DFT results

tetragonal TiAl (space group P4/mmm), L1₀, uniaxial compressive stress along [110], all other stress components zero by r2SCAN (remark: past the first instability in r2SCAN) → lowest phonon frequency at 14% compressive strain (small-supercell wavevectors, translational modes excluded, negative if imaginary) 2.63 THz, lowest phonon frequency at 16% compressive strain (small-supercell wavevectors, translational modes excluded, negative if imaginary) 2.02 THz, lowest phonon frequency at 18% compressive strain (small-supercell wavevectors, translational modes excluded, negative if imaginary) -2.40 THz, lowest phonon frequency at 20% compressive strain (small-supercell wavevectors, translational modes excluded, negative if imaginary) -4.53 THz, lowest phonon frequency at 30% compressive strain (small-supercell wavevectors, translational modes excluded, negative if imaginary) -11.79 THz
hexagonal WC (space group P-6m2), WC-type, equal tensile stress in all directions by r2SCAN → lowest phonon frequency at 8% mean linear strain (small-supercell wavevectors, translational modes excluded, negative if imaginary) 2.55 THz, lowest phonon frequency at 10% mean linear strain (small-supercell wavevectors, translational modes excluded, negative if imaginary) 2.27 THz
tetragonal NbP (space group I4_1md), NbAs-type phase, under pure shear stress on (001) along [110] by r2SCAN → lowest phonon frequency at 21% shear strain (small-supercell wavevectors, translational modes excluded, negative if imaginary) 3.63 THz
rhombohedral GeTe (space group R3m), polar rhombohedral structure, in compression along [0001], other stresses relaxed by r2SCAN → lowest phonon frequency at 4% compressive strain (small-supercell wavevectors, translational modes excluded, negative if imaginary) 1.66 THz, lowest phonon frequency at 6% compressive strain (small-supercell wavevectors, translational modes excluded, negative if imaginary) 1.54 THz
hexagonal InN (space group P6_3mc), wurtzite phase, under pure shear stress on the (0001) plane in the [2-1-10] direction by r2SCAN → lowest phonon frequency at 24.5% shear strain (small-supercell wavevectors, translational modes excluded, negative if imaginary) 1.37 THz
cubic Al3Sc (space group Pm-3m), L1₂, sheared along [110] on (001), normal and other shear stresses relaxed by r2SCAN → lowest phonon frequency at 14% shear strain (small-supercell wavevectors, translational modes excluded, negative if imaginary) 3.09 THz, lowest phonon frequency at 21% shear strain (small-supercell wavevectors, translational modes excluded, negative if imaginary) 0.41 THz
cubic AlAs (space group F-43m), relaxed [100] tensile loading at a fixed hydrostatic pressure of −2 GPa, stress and strain measured from equilibrium at that pressure by r2SCAN → min. phonon freq. (30% tensile strain, small-supercell q-points, excl. Γ acoustic modes, imaginary if < 0) 1.97 THz
hexagonal Co (space group P6_3/mmc), under uniaxial tension along [10-11], all other stress components relaxed by PBEsol → min. phonon freq. (7.5% tensile strain, small-supercell q-points, excl. Γ acoustic modes, imaginary if < 0) 1.00 THz